formula; space group; system; theory; remark; result
ordered In0.5Ga0.5Te; P4/mmm; under an applied pressure of 3 GPa; DFT (r2SCAN); -; "lattice constant a 4.216 Å; unit-cell edge length c 5.950 Å; density 6.905 g/cm^3; mean NN distance 2.975 Å; shortest center-to-vertex distance in the Ga coordination polyhedron 2.975 Å; d_max from Ga to its first coordination shell 2.981 Å"
Au1 Ge1 Sb1; P213; constrained to the AuSnSb lattice; DFT-PBEsol; -; near-Fermi-level density of states (DOS, window half-width ≈ 0.4 eV) 0.474 states/eV per atom
Au1 Ga3 Sc2; P3m1; -; PET-MAD-S 1.6 (machine-learned potential); -; E_f -0.73 eV/atom
In5Ga2Sb3As4; R3m; -3.6% uniaxial strain along [0001]; hybrid DFT (HSE06); -; "strain energy E_s 10.99 meV/atom; stress along the uniaxial loading direction (positive for tension) -3.340 GPa"
Cu2 Sc1 Sn3; P6/mmm; constrained to the ScCu2Al3 lattice; hybrid DFT (HSE06); -; softest optical mode frequency at q = 0 (negative if unstable) -132.7 cm⁻¹
Cd3 Hg2 Se6 Zn1; P1; -; DFT-PBEsol; -; volume 27.3 Å³/atom
Ba1 Sr1 Zn1; P4/mmm; -; OFR2; doubtful: it includes the strain energy of another functional's geometry; E_f -0.12 eV/atom
Be1 Cd2 Mg2 Se5; Imm2; -; DFT (r2SCAN); -; static dielectric constant 8.6
Co3 Fe1 Ga6 Ru2; C2/m; -; DFT (r2SCAN); doubtful: two programs disagree under PBEsol; near-Fermi-level density of states (DOS, window half-width ≈ 0.4 eV) 0.647 states/eV per atom
Ga1 In3 S2 Se2; R3m; (0001)-plane biaxial strain: +1%; HSE06+D3(BJ); -; softest optical mode frequency at q = 0 (negative if unstable) 24.01 cm⁻¹
Cl4 Cs2 F1 Zn1; P4/mmm; -; HSE03; -; calculated band gap 0.00 eV
Pd1 Sb2 Sn1; Cmmm; -; HISS; -; softest optical mode frequency at q = 0 (negative if unstable) 37.39 cm⁻¹
ScHBr2; P63/mmc; -; vdW-DF-C09; -; calculated direct gap E_g,dir 2.680 eV
Hf1 O1 S2 Zn1; Cc; -; MACE-MPA-0 (machine-learned potential); doubtful: the cell and its end members may not have kept one structure; E_mix (ref. ZnHfO3 and ZnHfS3, both R3c) 2.874 meV/atom
HfCuIn; P63mc; -; DFT-PBEsol; -; softest optical mode frequency at q = 0 (negative if unstable) 101.0 cm⁻¹
Ag1 Au1 Sc1; I4mm; -; PET-OMat-S (machine-learned potential); -; softest optical mode frequency at q = 0 (negative if unstable) 103.4 cm⁻¹